r2SCAN with HSE06 band edges gives N_{S} in SnCuTb3S7 (P6_3) (site 2b at 1/3 2/3 0.81) (remark: further charges may be stable) an unpaired electron count at charge 0 of 1 and an unpaired electron count at charge -1 of 0.00. r2SCAN+rVV10 with HSE06 band edges gives Ho_{Ba} in TiBa2S4 (Pnma) (site 4c at 0.02 0.25 0.17) (remark: further charges may be stable) a ZPL position for hole capture by a center of charge 0 of 2.48 eV, an E_rel (h⁺ capture at q = 0) of 0.49 eV, a mean phonon energy of the q → q + 1 hole-capture transition with q = 0 of 31 meV, a Huang–Rhys factor (lower bound) for hole capture in the 0 charge state of 15.8, a classical barrier ΔE_b for non-radiative hole capture in the 0 charge state of 2.00 eV and a vertical emission energy for radiative hole capture by the 0 state of 1.98 eV. DFT-HSE06 predicts that the Te_{Si}–Cl_{i} pair in diamond cubic Si (remark: shallow levels aren't counted) has a stable charge state for all Fermi levels in the gap of 1 e. r2SCAN+rVV10 gives Sn4SI6 (C2/m) an exfoliation energy without layer relaxation of 26.2 meV/Å^2, a d_interlayer (bulk) of 6.34 angstrom and a shortest interatomic distance between layers of 3.65 angstrom. DFT-r2SCAN gives Zr5HfN5 (C2/m) an average volume per atom of 13 A^3/atom. r2SCAN with HSE06 band edges gives Y_{Co} in Co3YO6 (C2/m) (site 4h at 0 0.17 0.5) (remark: further charges may be stable) a photoluminescence linewidth at room temperature for recombination of a valence-band hole with the defect in charge state -1 of 0.53 eV. DFT-r2SCAN gives a chemically disordered alloy of SrRu0.5Zr0.5O3 (Pnma) a mean magnitude of m_s(Ru) inside atomic spheres of 1.13 μB and a mean magnitude of m_s(O) inside atomic spheres of 0.08 μB. r2SCAN with HSE06 band edges gives O_{N} in MgB9N (R-3m) a charge-state transition level (+1/0) referenced to the VBM of 2.34 eV and a charge-state transition level (+1/0) under the CBM of 0.03 eV.